Computed values

Within HSE06 hybrid DFT, Lu on Hf's site next to Sn on Hf's site in monoclinic HfO2 (space group P21/c) (charge +1, spin 1, about C1 symmetry, nucleus: O with 1 Sn at 2.01 Å, 1 Hf at 2.10 Å, 1 O at 2.26 Å and 1 Lu at 2.38 Å, 2.98 Å from the atom with the most spin) is found to have an isotropic part of the ¹⁷O hyperfine tensor of -19.9 MHz, an axial component of the ¹⁷O hyperfine tensor, (A∥ − A<sub>iso</sub>)/2 of -28.0 MHz, a ¹⁷O C<sub>Q</sub> of 6.44 MHz, an EFG asymmetry parameter η of 0.81, an atomic spin population (Voronoi partitioning) of 0.354 electrons and a N<sub>s</sub>↑ − N<sub>s</sub>↓ in the atom's PAW sphere of 0.008 electrons.
Within DD-PBE0 on HSE06 geometries, Hf<sub>Zr</sub>-Nb<sub>Zr</sub> in baddeleyite (O<sub>2</sub>Zr) (charge -1, spin 1, about C1 symmetry, nucleus: O with 2 Zr at 2.14 to 2.23 Å, 1 Hf at 2.19 Å and 1 Nb at 2.23 Å, 2.23 Å from the atom with the most spin) is found to have an isotropic part of the ¹⁷O hyperfine tensor of 1.38 MHz, an axial component of the ¹⁷O hyperfine tensor, (A∥ − A<sub>iso</sub>)/2 of -1.63 MHz, a ¹⁷O C<sub>Q</sub> of -0.84 MHz and an atomic spin population (Voronoi partitioning) of 0.061 electrons.
An Ir<sub>Al</sub> center in α-Al<sub>2</sub>O<sub>3</sub> (space group R-3c) (charge -1, spin 1/2, about C1 symmetry, nucleus: O with 3 Al at 1.82 to 2.01 Å and 1 Ir at 2.08 Å, 2.08 Å from the atom with the most spin) was studied in r2SCAN on HSE06 geometries (remark: in a test radical the isotropic part was over 25% off the all-electron value), where its isotropic part of the ¹⁷O hyperfine tensor equals -8.87 MHz and its axial component of the ¹⁷O hyperfine tensor, (A∥ − A<sub>iso</sub>)/2 equals -1.69 MHz.
Y<sub>Zr</sub>-V<sub>O</sub> in HfO<sub>4</sub>Zr (space group Pc) (polar orthorhombic phase, Hf and Zr in alternate (001) planes, charge 0, spin 1/2, on the O site with 1 Hf and 2 Zr at a mean 2.11 Å, about C1 symmetry, nucleus: O with 2 Hf at 2.08 to 2.16 Å, 1 Zr at 2.13 Å and 1 Y at 3.00 Å, 4.78 Å from the atom with the most spin) was studied in HSE06 hybrid DFT, where its isotropic part of the ¹⁷O hyperfine tensor equals -8.25 MHz, its axial component of the ¹⁷O hyperfine tensor, (A∥ − A<sub>iso</sub>)/2 equals -3.40 MHz, its ¹⁷O C<sub>Q</sub> equals 1.29 MHz, its EFG asymmetry parameter η equals 0.88, its atomic spin population (Voronoi partitioning) equals 0.042 electrons and its N<sub>s</sub>↑ − N<sub>s</sub>↓ in the atom's PAW sphere equals 0.001 electrons.